r2SCAN shifted to the HSE06 gap predicts that BaO7SrTa2 (space group Immm) has an optical absorption edge at 1 μm⁻¹ (direct transitions only) of 4.80 eV, a calculated absorption edge offset above Eg of 1.05 eV, an optical absorption edge at 10 μm⁻¹ (direct transitions only) of 5.03 eV, a direct-transition absorption coefficient α(589 nm) of 0.00 per μm and a maximum theoretical PV efficiency for a 0.5-micrometer-thick absorber (direct absorption only) of 0.0 %.
r2SCAN+U+rVV10 shifted to the HSE06 gap gives ClMn2O6Sb3 (space group P2/c) an optical absorption edge at 1 μm⁻¹ (direct transitions only) of 3.72 eV, a calculated absorption edge offset above Eg of 0.47 eV, an optical absorption edge at 10 μm⁻¹ (direct transitions only) of 4.27 eV, a direct-transition absorption coefficient α(589 nm) of 0.00 per μm and a maximum theoretical PV efficiency for a 0.5-micrometer-thick absorber (direct absorption only) of 0.8 %.
r2SCAN+rVV10 shifted to the HSE06 gap predicts that PrHAt2 (space group R3m) (remark: 4f levels left out) has an optical absorption edge at 1 μm⁻¹ (direct transitions only) of 3.52 eV, a calculated absorption edge offset above Eg of 0.32 eV, an optical absorption edge at 10 μm⁻¹ (direct transitions only) of 3.63 eV, a direct-transition absorption coefficient α(589 nm) of 0.00 per μm and a maximum theoretical PV efficiency for a 0.5-micrometer-thick absorber (direct absorption only) of 1.1 %.
r2SCAN shifted to the HSE06 gap predicts that Cs2F5Lu (space group C2/m) has an optical absorption edge at 1 μm⁻¹ (direct transitions only) of 8.84 eV, a calculated absorption edge offset above Eg of 0.19 eV, an optical absorption edge at 10 μm⁻¹ (direct transitions only) of 10.25 eV, a direct-transition absorption coefficient α(589 nm) of 0.00 per μm and a maximum theoretical PV efficiency for a 0.5-micrometer-thick absorber (direct absorption only) of 0.0 %.
r2SCAN shifted to the HSE06 gap gives Fr3IO6Rb2 (space group C2/m) an optical absorption edge at 1 μm⁻¹ (direct transitions only) of 3.68 eV, a calculated absorption edge offset above Eg of 0.77 eV, an optical absorption edge at 10 μm⁻¹ (direct transitions only) of 4.82 eV, a direct-transition absorption coefficient α(589 nm) of 0.00 per μm and a maximum theoretical PV efficiency for a 0.5-micrometer-thick absorber (direct absorption only) of 0.9 %.
r2SCAN shifted to the HSE06 gap predicts that lithium metagermanate (space group C2/m) has an optical absorption edge at 1 μm⁻¹ (direct transitions only) of 6.64 eV, a calculated absorption edge offset above Eg of 0.22 eV, an optical absorption edge at 10 μm⁻¹ (direct transitions only) of 7.01 eV, a direct-transition absorption coefficient α(589 nm) of 0.00 per μm and a maximum theoretical PV efficiency for a 0.5-micrometer-thick absorber (direct absorption only) of 0.0 %.
r2SCAN shifted to the HSE06 gap predicts that SrMgBe2F8 (space group C2/m) has an optical absorption edge at 1 μm⁻¹ (direct transitions only) of 9.84 eV, a calculated absorption edge offset above Eg of 0.63 eV, an optical absorption edge at 10 μm⁻¹ (direct transitions only) of 10.50 eV, a direct-transition absorption coefficient α(589 nm) of 0.00 per μm and a maximum theoretical PV efficiency for a 0.5-micrometer-thick absorber (direct absorption only) of 0.0 %.
r2SCAN+U shifted to the HSE06 gap predicts that CrGe2O8Pa (space group I-4m2) has an optical absorption edge at 1 μm⁻¹ (direct transitions only) of 3.14 eV, a calculated absorption edge offset above Eg of 0.05 eV, an optical absorption edge at 10 μm⁻¹ (direct transitions only) of 3.22 eV, a direct-transition absorption coefficient α(589 nm) of 0.00 per μm and a maximum theoretical PV efficiency for a 0.5-micrometer-thick absorber (direct absorption only) of 3.0 %.
r2SCAN+rVV10 shifted to the HSE06 gap gives C7H5BF2O3 (space group P21/c) an optical absorption edge at 1 μm⁻¹ (direct transitions only) of 3.55 eV, a calculated absorption edge offset above Eg of 0.15 eV, an optical absorption edge at 10 μm⁻¹ (direct transitions only) of 3.61 eV, a direct-transition absorption coefficient α(589 nm) of 0.00 per μm and a maximum theoretical PV efficiency for a 0.5-micrometer-thick absorber (direct absorption only) of 1.0 %.
r2SCAN shifted to the HSE06 gap predicts that F2Ga2GeO4 (space group Pnma) has an optical absorption edge at 1 μm⁻¹ (direct transitions only) of 5.63 eV, a calculated absorption edge offset above Eg of 0.55 eV, an optical absorption edge at 10 μm⁻¹ (direct transitions only) of 6.39 eV, a direct-transition absorption coefficient α(589 nm) of 0.00 per μm and a maximum theoretical PV efficiency for a 0.5-micrometer-thick absorber (direct absorption only) of 0.0 %.
r2SCAN+rVV10 shifted to the HSE06 gap gives BaBeCl4 (space group P21/m) an optical absorption edge at 1 μm⁻¹ (direct transitions only) of 7.47 eV, a calculated absorption edge offset above Eg of 0.23 eV, an optical absorption edge at 10 μm⁻¹ (direct transitions only) of 7.68 eV, a direct-transition absorption coefficient α(589 nm) of 0.00 per μm and a maximum theoretical PV efficiency for a 0.5-micrometer-thick absorber (direct absorption only) of 0.0 %.
r2SCAN+U+rVV10 shifted to the HSE06 gap gives Br8Mn3Pb (space group R-3m) an optical absorption edge at 1 μm⁻¹ (direct transitions only) of 4.46 eV, a calculated absorption edge offset above Eg of 0.41 eV, an optical absorption edge at 10 μm⁻¹ (direct transitions only) of 4.85 eV, a direct-transition absorption coefficient α(589 nm) of 0.00 per μm and a maximum theoretical PV efficiency for a 0.5-micrometer-thick absorber (direct absorption only) of 0.0 %.
r2SCAN+rVV10 shifted to the HSE06 gap predicts that Cl5CsSrZn (space group C2/c) has an optical absorption edge at 1 μm⁻¹ (direct transitions only) of 6.24 eV, a calculated absorption edge offset above Eg of 0.05 eV, an optical absorption edge at 10 μm⁻¹ (direct transitions only) of 6.90 eV, a direct-transition absorption coefficient α(589 nm) of 0.00 per μm and a maximum theoretical PV efficiency for a 0.5-micrometer-thick absorber (direct absorption only) of 0.0 %.
r2SCAN+rVV10 shifted to the HSE06 gap predicts that Ca2S4Sn (space group Pnma) has an optical absorption edge at 1 μm⁻¹ (direct transitions only) of 3.50 eV, a calculated absorption edge offset above Eg of 0.05 eV, an optical absorption edge at 10 μm⁻¹ (direct transitions only) of 4.00 eV, a direct-transition absorption coefficient α(589 nm) of 0.00 per μm and a maximum theoretical PV efficiency for a 0.5-micrometer-thick absorber (direct absorption only) of 1.3 %.
r2SCAN+U shifted to the HSE06 gap gives As2Ni2O8Sr (space group R-3) an optical absorption edge at 1 μm⁻¹ (direct transitions only) of 5.42 eV, a calculated absorption edge offset above Eg of 0.60 eV, an optical absorption edge at 10 μm⁻¹ (direct transitions only) of 5.61 eV, a direct-transition absorption coefficient α(589 nm) of 0.00 per μm and a maximum theoretical PV efficiency for a 0.5-micrometer-thick absorber (direct absorption only) of 0.0 %.
r2SCAN shifted to the HSE06 gap predicts that Ba5O21Tm8Zn4 (space group I4/m) (remark: 4f levels left out) has an optical absorption edge at 1 μm⁻¹ (direct transitions only) of 5.54 eV, a calculated absorption edge offset above Eg of 0.58 eV, an optical absorption edge at 10 μm⁻¹ (direct transitions only) of 6.10 eV, a direct-transition absorption coefficient α(589 nm) of 0.00 per μm and a maximum theoretical PV efficiency for a 0.5-micrometer-thick absorber (direct absorption only) of 0.0 %.
r2SCAN+rVV10 shifted to the HSE06 gap gives GeKNdS4 (space group P21) (remark: 4f levels left out) an optical absorption edge at 1 μm⁻¹ (direct transitions only) of 3.66 eV, a calculated absorption edge offset above Eg of 0.34 eV, an optical absorption edge at 10 μm⁻¹ (direct transitions only) of 4.18 eV, a direct-transition absorption coefficient α(589 nm) of 0.00 per μm and a maximum theoretical PV efficiency for a 0.5-micrometer-thick absorber (direct absorption only) of 0.8 %.
r2SCAN+rVV10 shifted to the HSE06 gap gives alpha-platinic oxide (space group P63mc) an optical absorption edge at 1 μm⁻¹ (direct transitions only) of 3.66 eV, a calculated absorption edge offset above Eg of 0.61 eV, an optical absorption edge at 10 μm⁻¹ (direct transitions only) of 3.83 eV, a direct-transition absorption coefficient α(589 nm) of 0.00 per μm and a maximum theoretical PV efficiency for a 0.5-micrometer-thick absorber (direct absorption only) of 0.6 %.
r2SCAN+rVV10 shifted to the HSE06 gap gives AsSeSi (space group Pnna) an optical absorption edge at 1 μm⁻¹ (direct transitions only) of 2.92 eV, a calculated absorption edge offset above Eg of 0.17 eV, an optical absorption edge at 10 μm⁻¹ (direct transitions only) of 3.18 eV, a direct-transition absorption coefficient α(589 nm) of 0.00 per μm and a maximum theoretical PV efficiency for a 0.5-micrometer-thick absorber (direct absorption only) of 5.0 %.
r2SCAN+rVV10 shifted to the HSE06 gap gives C16H10FNOS (space group P-1) an optical absorption edge at 1 μm⁻¹ (direct transitions only) of 3.33 eV, a calculated absorption edge offset above Eg of 0.13 eV, an optical absorption edge at 10 μm⁻¹ (direct transitions only) of 3.37 eV, a direct-transition absorption coefficient α(589 nm) of 0.00 per μm and a maximum theoretical PV efficiency for a 0.5-micrometer-thick absorber (direct absorption only) of 2.0 %.
r2SCAN shifted to the HSE06 gap predicts that Na6O6RbSb (space group R-3m) has an optical absorption edge at 1 μm⁻¹ (direct transitions only) of 4.05 eV, a calculated absorption edge offset above Eg of 0.56 eV, an optical absorption edge at 10 μm⁻¹ (direct transitions only) of 4.63 eV, a direct-transition absorption coefficient α(589 nm) of 0.00 per μm and a maximum theoretical PV efficiency for a 0.5-micrometer-thick absorber (direct absorption only) of 0.0 %.
r2SCAN shifted to the HSE06 gap + spin-orbit coupling gives CsPb2GaF8 (space group P-1) an optical absorption edge at 1 μm⁻¹ (direct transitions only) of 5.56 eV, a calculated absorption edge offset above Eg of 0.17 eV, an optical absorption edge at 10 μm⁻¹ (direct transitions only) of 5.84 eV, a direct-transition absorption coefficient α(589 nm) of 0.00 per μm and a maximum theoretical PV efficiency for a 0.5-micrometer-thick absorber (direct absorption only) of 0.0 %.
r2SCAN shifted to the HSE06 gap gives Sr2PbV2O8 (space group R3m) an optical absorption edge at 1 μm⁻¹ (direct transitions only) of 4.93 eV, a calculated absorption edge offset above Eg of 0.17 eV, an optical absorption edge at 10 μm⁻¹ (direct transitions only) of 4.93 eV, a direct-transition absorption coefficient α(589 nm) of 0.00 per μm and a maximum theoretical PV efficiency for a 0.5-micrometer-thick absorber (direct absorption only) of 0.0 %.
r2SCAN+rVV10 shifted to the HSE06 gap predicts that ClCsN (space group P21/c) has an optical absorption edge at 1 μm⁻¹ (direct transitions only) of 5.46 eV, a calculated absorption edge offset above Eg of 0.07 eV, an optical absorption edge at 10 μm⁻¹ (direct transitions only) of 7.30 eV, a direct-transition absorption coefficient α(589 nm) of 0.00 per μm and a maximum theoretical PV efficiency for a 0.5-micrometer-thick absorber (direct absorption only) of 0.0 %.